DFT results

| Compound | Symmetry | System | Functional | Remark | Result | experimental value |
|---|---|---|---|---|---|---|
| rhombohedral AlCoLa2O6 (11-20) | R-3 | 10.7 Å film | DFT-r2SCAN | - | surface formation energy 1.6 J/m2 | - |
| monoclinic Al2S3 | C2/m | neutral missing aluminum atom (V_Al) (6-fold site), 60-atom cell | r²SCAN+rVV10 | - | total spin moment per cell 2.993 μB; max. atomic spin moment ms 0.335 μB | - |
| orthorhombic Fe5Hf6Ni | Immm | - | HISS | - | theoretical bandgap energy 0.0 eV | - |
| monoclinic S8Ta3V2 | C2/m | - | SCAN+rVV10 | - | magnetic moment 0.2 Bohr magnetons per atom | - |
| MgY2Sc | - | (110) film, about 7 Å thick, with Cd for the outermost Mg | DFT-r2SCAN | - | vacuum work function 3.0 eV | - |
| monoclinic HfNbO8V2 | Cm | tantalum substitutional on vanadium (Ta_V) (6-fold site), 1 in 6 | DFT-r2SCAN | - | average DOS within approximately ±0.4 eV of the Fermi level 0.083 states/eV per atom; spin polarisation near the Fermi level 98.21 %; total spin moment per cell 9 μB; max. atomic spin moment ms 1.661 μB | - |
| monoclinic Ni3Ru4 (100) | C2/m | 8.5 Å film | DFT (LDA) | - | average DOS within approximately ±0.2 eV of the Fermi level 1.440 states/eV per atom | - |
| rhombohedral In3MgPd3 | R-3m | neutral antisite magnesium on the indium sublattice (Mg_In), 28-atom cell | MGGAC | - | average DOS within approximately ±0.4 eV of the Fermi level 0.375 states/eV per atom | - |
| cubic CrNb (110) | Pm-3m | 4.3 Å film | r²SCAN+rVV10 | - | magnetic moment 1.0 Bohr magnetons per atom | - |
| Cu2AgInTiSe4 | P-42m | - | DFT (LDA) | - | theoretical bandgap energy 0.9 eV | - |
| orthorhombic Ba4H4SeTe | Cmmm | - | DFT-r2SCAN | - | bulk elastic modulus 34 GPa | - |
| Cu4ZnCdPb2Te8 | Amm2 | - | WC | - | theoretical bandgap energy 0.0 eV | - |
| Cr6AlP | Pm-3 | - | DFT-HSE06 | - | average DOS within approximately ±0.4 eV of the Fermi level 0.487 states/eV per atom | - |
| hexagonal AlC2Nb4P (11-20) | P-6m2 | 4.8 Å film | DFT-HSE06 | - | vacuum work function 3.9 eV | - |
| hexagonal HfTe | P-6m2 | neutral native tellurium interstitial (Te_i), 36-atom cell, Te-rich | DFT-PBEsol | - | formation energy E_f 5.3 eV | - |
| tetragonal GeHfO4 (100) | P4/nbm | 10.2 Å film | r²SCAN+D3(BJ)-ATM | - | VBM depth below vacuum 7.8 eV | - |
| HC2N3 | Cmc21 | (110) surface, 7.7 Å film | DFT-PBEsol | - | surface formation energy 0.4 J/m2 | - |
| fergusonite NbO4Y | - | cadmium substitutional on niobium (Cd_Nb), 1 in 4 | r²SCAN+rVV10 | - | total spin moment per cell 3 μB; max. atomic spin moment ms 0.519 μB | - |
| TaRu3 | - | (0001) film, about 9 Å thick, with Al for the outermost Ru | DFT-PBEsol | - | vacuum work function 4.4 eV | - |
| In2SeS | - | sheet | DFT-PBEsol | - | theoretical bandgap energy 1.8 eV | - |
| Mg2VO3 | C2/m | neutral O vacancy (next to 3 Mg and 3 V), 48-atom cell | DFT-r2SCAN | - | total spin moment per cell 0.000 μB; max. atomic spin moment ms 2.493 μB | - |
| tetragonal AgCu3Sb4Sr2 | P-4m2 | neutral missing copper atom (V_Cu) (4-fold site), 30-atom cell, from the pure elements | SevenNet-l3i5 (machine-learned potential) | - | formation energy E_f 0.1 eV | - |
| rhombohedral BaTiO3 | R3m | Lu substituting for Ba, 1 in 9 | DFT-r2SCAN | - | theoretical largest spacing between adjacent energy levels near the Fermi level 2.578 eV; theoretical HOMO-LUMO gap 0.000 eV | undoped BaTiO3 (perovskite, P4mm): band gap 3.3 eV (approximate) |
| monoclinic Au6MgZr | C2/m | hafnium substitutional on zirconium (Hf_Zr), 1 in 4 | PET-OMat-S (machine-learned potential) | - | ΔE_sub 0.1 eV | - |
| Cu2InAlTe4 | I-42m | (100) surface, 15.2 Å film | PET-OMAD-S (machine-learned potential) | - | surface formation energy 0.6 J/m2 | - |
| orthorhombic CdS2Sn2Te | Cmcm | - | r²SCAN+SOC | - | V/N 27 A^3/atom | - |
| tetragonal Pt12TaY3 | P4/mmm | neutral missing platinum atom (V_Pt) (site 2 of 5), 32-atom cell, from the pure elements | DFT-HSE06 | doubtful: it includes the strain energy of another functional's geometry | formation energy E_f 2.3 eV | - |
| SrAgSi | P63/mmc | neutral Ag-on-Si antisite, 24-atom cell, from the pure elements | PET-OMat-S (machine-learned potential) | - | formation energy E_f 0.2 eV | - |
| Ru4Ir | R-3m | (10-11) surface, 4.6 Å film | DFT-HSE06 | - | average DOS within approximately ±0.2 eV of the Fermi level 0.807 states/eV per atom | - |
| Mg2ZrTi | P4mm | (110) surface, 10.5 Å film | WC | - | theoretical bandgap energy 0.0 eV | - |
| cubic Cu4DyIn | F-43m | cadmium substitutional on indium (Cd_In), 1 in 4 | DFT-r2SCAN | doubtful: the cells may be in different spin or electronic states, so their differences needn't come from the stated change | average DOS within approximately ±0.4 eV of the Fermi level 0.896 states/eV per atom; spin polarisation near the Fermi level -63.69 %; total spin moment per cell 19.36 μB; max. atomic spin moment ms 4.724 μB | - |
| orthorhombic Al2CuIr | Cmme | cadmium substitutional on iridium (Cd_Ir), 1 in 8 | DFT-r2SCAN | - | average DOS within approximately ±0.4 eV of the Fermi level 0.223 states/eV per atom | - |